Simulation summary

| crystal | space group | system | method | remark | result |
|---|---|---|---|---|---|
| inverse spinel Zn2SnO4 | #91 | point defect Sn_i | r2SCAN with HSE06 band edges | - | transition level above valence band (+2/+1) 3.15 eV; transition level below conduction band (+2/+1) 0.11 eV; transition level above valence band (+1/0) 3.23 eV; transition level below conduction band (+1/0) 0.03 eV |
| CaCuAs | P63/mmc | Li on Ca's site | hybrid DFT (HSE06) | - | transition level above valence band (0/-1) 0.00 eV; transition level below conduction band (0/-1) 0.52 eV |
| quartz (SiO2) | #154 | Al_Si–Ga_Si pair | PBE0 | the host may rearrange around Al_Si–Ga_Si(+1) | transition level above valence band (+1/0) 0.74 eV |
| B1 O12 S3 Y1 | #15 | point defect V_B | r2SCAN with HSE06 band edges | further charges may be stable | transition level above valence band (+2/+1) 0.92 eV; transition level below conduction band (+2/+1) 6.64 eV; transition level above valence band (+1/-1) 1.71 eV; transition level below conduction band (+1/-1) 5.85 eV; transition level above valence band (-2/-3) 4.16 eV; transition level below conduction band (-2/-3) 3.40 eV |
| Ga1 N1 | - | Mn_Ga–V_Ga pair | DFT (r2SCAN) | - | transition level above valence band (+2/+1) -0.09 eV; transition level above valence band (+1/0) 0.64 eV; transition level above valence band (0/-1) 1.10 eV; transition level above valence band (-1/-2) 1.55 eV; transition level above valence band (-2/-3) 2.18 eV |
| Cu4Zr7S16 | R3m | interstitial H | DD-RSH-CAM | - | transition level above valence band (+1/0) 1.32 eV; transition level below conduction band (+1/0) 0.00 eV |
| Ge3 O4 | #135 | point defect H_i | hybrid DFT (HSE06) | - | transition level above valence band (+1/-1) 2.02 eV; transition level below conduction band (+1/-1) 1.16 eV |
| cubic BaZrO3 | - | point defect O_i | hybrid DFT (HSE06) | further charges may be stable | transition level above valence band (0/-2) 2.64 eV; transition level below conduction band (0/-2) 2.05 eV |
| InAlP2 | I-42d | Mg on In's site | DD-RSH-CAM | - | transition level above valence band (0/-1) 0.05 eV; transition level below conduction band (0/-1) 2.42 eV |
| Cd1 Cu2 S1 Sn1 Te3 | #8 | point defect In_Cd | hybrid DFT (HSE06) | - | transition level above valence band (+1/0) 0.71 eV; transition level below conduction band (+1/0) 0.02 eV |
| monoclinic HfO2 | - | Sr_Hf–F_i pair | DFT (r2SCAN) | Sr_Hf–F_i(0) can rearrange into a lower defect; the host may rearrange around Sr_Hf–F_i(0); Sr_Hf–F_i(-1) can rearrange into a lower defect; the host may rearrange around Sr_Hf–F_i(-1); Sr_Hf–F_i can rearrange into a lower defect | transition level above valence band (0/-1) 0.10 eV |
| Ag1 Bi1 Cr2 O8 | #82 | point defect N_O, 8g (0.13, 0.74, 0.83) | DD-RSH-CAM | By its imaginary polar vibration the perfect crystal would distort at 0 K, and these numbers are for the undistorted form | transition level above valence band (+3/+2) 0.75 eV; transition level below conduction band (+3/+2) 2.55 eV |
| Y2ScInS6 | R3 | Sc vacancy | DD-RSH-CAM | - | transition level above valence band (-1/-3) 1.67 eV; transition level below conduction band (-1/-3) 1.41 eV |
| M-type HoTaO4 | - | point defect V_O, 8f site, fractional coordinates 0.24, 0.47, 0.21 | DD-RSH-CAM | 4f levels left out | transition level above valence band (+2/+1) 4.29 eV; transition level below conduction band (+2/+1) 2.68 eV; transition level above valence band (+1/0) 4.66 eV; transition level below conduction band (+1/0) 2.32 eV; transition level above valence band (0/-1) 5.96 eV; transition level below conduction band (0/-1) 1.01 eV |
| zircon-type ZrSiO4 | - | Al_Si–P_Si pair | hybrid DFT (HSE06) | - | transition level above valence band (+1/0) 0.39 eV; transition level below conduction band (+1/0) 6.06 eV; transition level above valence band (0/-2) 5.82 eV; transition level below conduction band (0/-2) 0.63 eV |
| diamond cubic Si | Fd-3m | As on Si's site next to C on Si's site | DFT (r2SCAN) | - | transition level above valence band (+1/0) 0.30 eV; transition level above valence band (0/-1) 0.65 eV |